| compound | space group | method | result |
|---|---|---|---|
| Sc₃Zr₂Sb₃ | P6₃/mcm, No. 193 | DFT (r2SCAN) | D(EF) with spin-orbit interaction 0.52 per eV per atom |
| Rb₂CePaS₄ | P2/m, No. 10 | r2SCAN+rVV10 | D(EF) with spin-orbit interaction 0.38 per eV per atom |
| Mn2TaSi | Fm-3m | DFT (r2SCAN) | D(EF) with spin-orbit interaction 0.66 per eV per atom; cohesive energy per atom with spin-orbit coupling (SOC) 4.92 eV per atom |
| BaAuIn₂Ga | I4mm, No. 107 | DFT (r2SCAN) | D(EF) with spin-orbit interaction 0.37 per eV per atom |